pristine Ru(0001), reaction AlH3(NMe3) → AlH2(NMe3)* + H* (AlH3(NMe3) = trihydrido(trimethylamine)aluminium) at a full inhibitor layer of aniline (bound by aniline → C6H6N* + ½ H2; 1.9 per nm²), less one molecule per cell,, 1.57 nm² cell by r2SCAN+rVV10 => length of the reacting Al–H bond in the transition-state structure 2.49 Å, length of the reacting H–Ru bond in the transition-state structure 1.67 Å